Computed values

crystal; case; method; remark; formation energy at the most stable site (charge +1) [eV]; formation energy at the most stable site (charge -1, counting only the hydride at -1) [eV]
interstitial hydrogen in low-density amorphous InGaZnO₄ (5.53 g/cm³); model 6 (168 atoms/cell), Fermi level at E_C, reservoir ½H₂; HSE; "a learned potential made the glass; not checked against measurements"; -0.83; 0.55